Computed values

Within r²SCAN+rVV10, hexagonal SnMo3SiN5 (P-62m, #189) is found to have a calculated density of 7.35 g/cm3, an E_hull (compound itself excluded from the hull) of 365 meV per atom, a crystal binding energy relative to isolated atoms of 5.43 eV/atom and a density of states at the Fermi energy of 0.52 per eV per atom.

BiGa3O6 (Pna21) was studied in r²SCAN+rVV10, where its calculated density equals 6.80 g/cm3, its E_hull (compound itself excluded from the hull) equals 105 meV per atom and its crystal binding energy relative to isolated atoms equals 4.73 eV/atom.

Within r2SCAN, triclinic InWO (P-1, #2) is found to have a calculated density of 9.72 g/cm3, a crystal binding energy relative to isolated atoms of 5.39 eV/atom and a density of states at the Fermi energy of 0.291 per eV per atom.

orthorhombic LiBiCu2Fe4O12 (Immm, #71) was studied in r2SCAN, where its calculated density equals 6.50 g/cm3, its crystal binding energy relative to isolated atoms equals 4.54 eV/atom and its density of states at the Fermi energy equals 0.167 per eV per atom.

Within r2SCAN, Ti4Ta2C5 (C2/m) is found to have a calculated density of 8.09 g/cm3, an E_hull (compound itself excluded from the hull) of -25 meV per atom, a crystal binding energy relative to isolated atoms of 7.57 eV/atom and a density of states at the Fermi energy of 0.32 per eV per atom.

triclinic Li2C2O4·8H2O (P-1, #2) was studied in r²SCAN+rVV10, where its calculated density equals 1.69 g/cm3 and its crystal binding energy relative to isolated atoms equals 4.03 eV/atom.

hexagonal CoFe3In3SnO12 (P63mc, #186) was studied in HSE06, where its calculated density equals 6.21 g/cm3 and its E_hull (compound itself excluded from the hull) equals 25 meV per atom.

Within r²SCAN+U, monoclinic MnGaO2(BO3) (P21/c, #14) is found to have a calculated density of 5.09 g/cm3.

tetragonal ScCr3As3 (P4/nmm, #129) was studied in r²SCAN+rVV10, where its calculated density equals 5.59 g/cm3, its E_hull (compound itself excluded from the hull) equals 241 meV per atom, its crystal binding energy relative to isolated atoms equals 3.97 eV/atom and its density of states at the Fermi energy equals 0.52 per eV per atom.

Within r2SCAN, triclinic GeRu2O5 (P-1, #2) (spin-unpolarized) is found to have a calculated density of 6.65 g/cm3 and a crystal binding energy relative to isolated atoms of 4.99 eV/atom.

Within r2SCAN, orthorhombic Ge2Si (Imma, #74) is found to have a calculated density of 4.38 g/cm3, an E_hull (compound itself excluded from the hull) of 8 meV per atom and a crystal binding energy relative to isolated atoms of 4.13 eV/atom.

Within r²SCAN+rVV10, trigonal Ag4PtSe3 (P3, #143) is found to have a calculated density of 8.84 g/cm3, an E_hull (compound itself excluded from the hull) of 52 meV per atom, a crystal binding energy relative to isolated atoms of 3.52 eV/atom and a density of states at the Fermi energy of 0.28 per eV per atom.

Within r2SCAN, trigonal CuFePtCr2Te4 (P3m1, #156) is found to have a calculated density of 7.08 g/cm3, a crystal binding energy relative to isolated atoms of 3.53 eV/atom and a density of states at the Fermi energy of 0.304 per eV per atom.

SrHfSnS5 (P21) was studied in r2SCAN, where its calculated density equals 4.69 g/cm3, its E_hull (compound itself excluded from the hull) equals 50 meV per atom, its crystal binding energy relative to isolated atoms equals 4.72 eV/atom and its density of states at the Fermi energy equals 0.09 per eV per atom.

monoclinic PtGaTaTe5 (P21/m, #11) (spin-unpolarized) was studied in r²SCAN+rVV10, where its calculated density equals 8.25 g/cm3, its crystal binding energy relative to isolated atoms equals 4.10 eV/atom and its density of states at the Fermi energy equals 0.176 per eV per atom.

Within r2SCAN, hexagonal CsLiMgH4 (P63mc, #186) is found to have a calculated density of 2.66 g/cm3, an E_hull (compound itself excluded from the hull) of 27 meV per atom and a crystal binding energy relative to isolated atoms of 2.25 eV/atom.